DFT results

* amorphous InGaZnO4, O atom (bonded to 1 In, 1 Ga and 1 Zn; 2.87 Å from the defect) at an O vacancy holding one H (charge -1; as H on metal; the missing O was bonded to 3 In and 1 Ga; nearest metals In at 1.6 Å, In at 1.8 Å, In at 2.2 Å, Zn at 3.5 Å and Ga at 3.6 Å): r²SCAN (remark: such values missed their lab check; a learned potential made the glass; metals trap two of the electrons, and in HSE06 such forms are almost never as stable as charge +1) quadrupole coupling C_Q of ¹⁷O 3.89 MHz, field-gradient asymmetry η 0.20